Crystal & Space group & System & Method & Result \\
\hline
ordered Hf$_{0.25}$Zr$_{0.75}$S$_{2}$ & P2/m & two-dimensional structure, number of layers: 1 & HSE06+BSE & binding energy of the lowest Q = 0 exciton 0.621 eV \\
Ca$_{2}$MgV$_{2}$O$_{8}$ & R$\bar{3}$m & - & HSE06+BSE & binding energy of the lowest Q = 0 exciton 1.696 eV; lowest optically allowed excitonic transition energy 3.640 eV; strong-absorption onset (α = 10 μm⁻¹) 3.778 eV; spectral reflectance at 589 nm 12.16 %; RI at 589 nm 2.071 \\